Calculated properties

Within rVV10, UFe8Al4 (I4/mmm) (remark: doubtful) is found to have an electronic DOS in a window of about ±0.4 eV centered on the Fermi energy of 1.071 states/eV per atom, a spin polarization P close to the Fermi level of -12.93 % and a maximum spin magnetic moment on a single atom of 1.688 Bohr magnetons.
Within r2SCAN, Pb substituting for In in MnPd6In (P4/mmm) (1 in 4) is found to have a length of lattice vector a of 3.963 angstrom, a unit-cell edge length c of 7.899 angstrom, an average distance from the dopant site to its 12 nearest neighbors of 2.849 angstrom and a lattice volume change on a per-atom basis of 0.762 %.
Within HSE06, NbRh (110) (P2_1/m, No. 11) (film thickness 9.5 Å) is found to have a WF of 4.2 eV.
Within PBEsol, BaAgZn2 (R-3m, No. 166) is found to have an atomic volume of 25 Å3/atom.
ScCoCuIn (110) (F-43m, No. 216) (film thickness 6.6 Å) was studied in r2SCAN (remark: doubtful: it includes the strain energy of another functional's geometry), where its surface energy per unit area equals 1.5 J/m^2.
Within r2SCAN, Ca2CdAsBi (100) (Cmc2_1, No. 36) (film thickness 4.5 Å) is found to have an IP of 3.9 eV.
Within LDA, Sb4AsPTeS3 (Cm, No. 8) (remark: doubtful: it includes the strain energy of another functional's geometry) is found to have a ΔH_mix relative to Sb4As2TeS3 (Cm) and Sb4P2TeS3 (Cm) of 7.073 meV/atom.
Al substituting for V in 1T-VS2 (P-3m1) (1 in 9) was studied in rVV10, where its electronic DOS in a window of about ±0.4 eV centered on the Fermi energy equals 0.602 states/eV per atom, its spin polarization P close to the Fermi level equals 25.99 %, its net μ_spin per cell equals 5.422 Bohr magnetons and its maximum spin magnetic moment on a single atom equals 0.696 Bohr magnetons.
Within HSE06, MgRu2Sn2 (P4/mbm, No. 127) is found to have a calculated band gap of 0.0 eV.
Within r2SCAN, RhCoNiAl3 (P4mm, No. 99) is found to have a net magnetic moment μ of 0.1 μB/atom.
A 2D sheet of ordered In0.5Ga0.5S0.5Se0.5 (P3m1, No. 156) (1-layer) was studied in HISS, where its calculated band gap equals 2.7 eV.
Ba2IrZnO6 (Fm-3m, No. 225) was studied in HSE06 (remark: not the ground state; doubtful), where its calculated largest energy gap near the Fermi level equals 1.552 eV.